Simulation summary

[DFT (r2SCAN)] La3Al4Sn2 [C2/m, #12]: mean Bader charge (La) = 1.36 e, mean Bader charge (Sn) = -2.03 e